(101)-oriented α-cristobalite SiO2 with a single-silanol surface concentration of 4.9 × 10¹⁴ cm⁻², C atom (in C2H7OSi; bonded to 3 H and Si; one of 2 alike) of the adsorbed product of the step O-SiMe2(NMe2)* + H2O → O-SiMe2(OH)* + HNMe2 (earlier: SiMe2(NMe2)2 binds at O-H and loses NMe2 as HNMe2), coverage 0.61 per nm²; PBEsol ΔSCF on r²SCAN+rVV10 geometries (remark: not checked against measurements; the product may have lower forms); C 1s core-level shift with respect to C bound to 3 H and Si in gaseous bis(dimethylamino)dimethylsilane: 0.32 eV